am-InGaZnO4, O atom (bonded to 1 In and 3 Zn; 2.79 Å from the defect) at an O vacancy holding one H (charge -1; as H on metal; the missing O was bonded to 1 Ga and 3 Zn; nearest metals Zn at 1.8 Å, Zn at 1.9 Å, Zn at 2.0 Å, Ga at 3.0 Å and In at 3.3 Å) by DFT (r2SCAN) (remark: such values missed their lab check; a learned potential made the glass; it may ionize in a larger cell; metals trap two of the electrons, and in HSE06 such forms are almost never as stable as charge +1; the sign means little, as η is near 1) → ¹⁷O NMR quadrupolar coupling parameter C_Q -1.62 MHz, quadrupolar asymmetry parameter η_Q 0.99